DFT results

Calculations on Ag2CuPS4 (space group Fmm2) with MACE-MPA-0 (machine-learned potential) yield an energy relative to the ordered I-4 structure of 30.42 meV per atom.